DFT results

compound & symmetry & functional & formation energy [eV per atom] \\
\hline
InTlF6 & No. 148 & RPA@r²SCAN & -2.25 \\